An O atom (bonded to 2 In, 1 Ga and 1 Zn; 3.60 Å from the defect) at an O vacancy (charge 0; the missing O was bonded to 2 In, 1 Ga and 1 Zn; nearest metals Ga at 1.5 Å, Zn at 1.8 Å, In at 2.0 Å, In at 2.5 Å and Zn at 3.3 Å) in amorphous InGaZnO₄ quenched at 3 K/ps was studied in DFT (r2SCAN) (remark: such values missed their lab check; a learned potential made the glass), where its quadrupole coupling C_Q of ¹⁷O equals 3.11 MHz and its field-gradient asymmetry η equals 0.62.
Within transition-state theory on rev-vdW-DF2//r²SCAN+rVV10, the reaction O-H* + Hf(NMe2)4 → O-Hf(NMe2)3* + HNMe2 (Hf(NMe2)4 = tetrakis(dimethylamido)hafnium) at a full inhibitor layer of butyl(dimethylamino)dimethylsilane (bound by SiMe2(nBu)(NMe2) + H* → SiC6H15* + C2H7N; 2.1 per nm²), less one molecule per cell, on OH-terminated amorphous SiO₂ (4.1 OH nm⁻²) (1.45 nm² supercell, gas pressure 10 Pa) (remark: not checked against measurements; from a constrained structure, not a true saddle; one patch of a glass that a learned potential made; the slab has a lower form; with estimated vibrations) is found to have a Arrhenius activation energy of the reaction from the adsorbed state (250 °C) of 0.13 eV, a log10 of the rate constant of the reaction from the adsorbed state in s⁻¹ (250 °C) of 8.7, a log10 of the reverse rate constant in s⁻¹ (250 °C) of 4.0 and a log10 of the reaction probability per collision (250 °C) of -1.7.